First-principles data

Task: estimate the r²SCAN with HSE06 band edges result for SiGe(100) covered by PdSn (remark: this method failed its lab check).
Answer: barrier height ΦBn 0.76 eV and barrier height ΦBp 0.28 eV

Task: estimate the r²SCAN with HSE06 band edges result for GaP(110) covered by VNi2Ga (remark: this method failed its lab check).
Answer: barrier height ΦBn 1.20 eV and barrier height ΦBp 1.03 eV

Task: estimate the r²SCAN+rVV10 with HSE06 band edges result for a rhombohedral Bi(0001) contact on orthorhombic CaTiO3(010) (remark: this method failed a lab check: a barrier's change between two metals on one substrate).
Answer: barrier height ΦBn 0.68 eV and barrier height ΦBp 3.25 eV

Task: estimate the HSE result for Co substituting for Ni at the NiSi2(110)/Si(110) interface (1.59 × 10¹⁴ atoms per square centimeter) (remark: an idealized interface; the same calculation in r2SCAN failed its lab check).
Answer: electron Schottky barrier height 0.45 eV and hole barrier height 0.70 eV

Q: What does r²SCAN+rVV10 with HSE06 band edges give for a tetragonal MoO2(100) contact on monoclinic ZrO2(110) (remark: this method failed a lab check: a barrier's change between two metals on one substrate)?
A: The barrier height ΦBn is 2.75 eV and the barrier height ΦBp is 2.45 eV.

Q: What does r²SCAN with HSE06 band edges give for HfNi2Si2 on 6H-SiC(000-1) (remark: this method failed its lab check)?
A: The barrier height ΦBn is 1.74 eV and the barrier height ΦBp is 1.17 eV.

Q: What does r²SCAN+rVV10 with HSE06 band edges give for a monoclinic ZrTe3(10-1) contact on cubic Cu3TaS4(110) (remark: this method failed a lab check: a barrier's change between two metals on one substrate)?
A: The barrier height ΦBn is 2.21 eV and the barrier height ΦBp is 0.64 eV.

Task: estimate the r²SCAN with HSE06 band edges result for IrGe on CdTe(001) (remark: this method failed a lab check: a barrier's change between two contacts on one III–V crystal; this method failed a lab check: a barrier's change between two nitrides or other such compounds on Si or Ge).
Answer: barrier height ΦBn 0.36 eV and barrier height ΦBp 0.88 eV

Task: estimate the r²SCAN with HSE06 band edges result for AlP(001) covered by ZrIr2 (remark: this method failed its lab check).
Answer: barrier height ΦBn 0.68 eV and barrier height ΦBp 1.58 eV

Task: estimate the r²SCAN+rVV10 with HSE06 band edges result for an oP10-CrB4(001) contact on cubic CdSe(110) (remark: this method failed a lab check: a barrier's change between two metals on one substrate).
Answer: barrier height ΦBn -0.18 eV and barrier height ΦBp 1.57 eV

Q: What does r²SCAN with HSE06 band edges give for Si(110) covered by Cu2Sb (remark: this method failed its lab check)?
A: The barrier height ΦBn is 0.58 eV and the barrier height ΦBp is 0.54 eV.

Task: estimate the r²SCAN with HSE06 band edges result for 3C-SiC(100) covered by Cr3Ge (remark: this method failed its lab check).
Answer: barrier height ΦBn 0.07 eV and barrier height ΦBp 2.15 eV

Q: What does r²SCAN with hybrid band edges give for amorphous Ga0.8Y0.2O1.5/4H-SiC (remark: a learned potential made the glass; this method failed a lab check: barrier for electrons)?
A: The electron barrier height is -0.615 eV.

Task: estimate the r²SCAN result for NiSi(100)/Si(111) interface with Ti substituted for Ni (1.3 × 10¹⁴ atoms per square centimeter) (remark: another sort of site lies lower; an idealized interface; this method failed its lab check).
Answer: electron Schottky barrier height 0.30 eV and hole barrier height 0.47 eV

Q: What does r²SCAN with HSE06 band edges give for Si(110) covered by Hf2Si (remark: this method failed its lab check)?
A: The barrier height ΦBn is 0.36 eV and the barrier height ΦBp is 0.76 eV.

Q: What does r²SCAN with HSE06 band edges give for InP(100) covered by Mo3Ga (remark: this method failed its lab check)?
A: The barrier height ΦBn is 0.28 eV and the barrier height ΦBp is 1.06 eV.